DFT results

Q: What does r2SCAN meta-GGA give for P substituting for Cu at the metastable Σ5 (310)[001] symmetric tilt grain boundary in θ-CuAl2 (one solute per 0.91 nm² of boundary area) (remark: not checked against measurements; the solute relaxes over 1 Å off that site)?
A: The E_seg,min (from a substitutional site in bulk CuAl2, negative if bound) is -0.88 eV.